Simulation summary

| formula | symmetry | case | functional | median free path (heat carriers) [nm] | median speed (heat carriers) [km/s] | median lifetime (heat carriers) [ps] |
|---|---|---|---|---|---|---|
| CuFeAlO4 | P21 | at 300 K | r²SCAN+U | 81 | 4.1 | 14 |